Calculated properties

HSE gives LaEuAg2Cu2Ge4 (space group C222) a total magnetic moment per atom of 0.70 μB per atom.

GGA-PBEsol predicts that Ti3Co3NiPtAl2 (space group Cm) has a total magnetic moment per atom of 0.08 μB per atom.